We ran MS1 on InGa5N3As3 (space group Pmm2) and found that its formation energy from the elements is -0.13 eV/atom.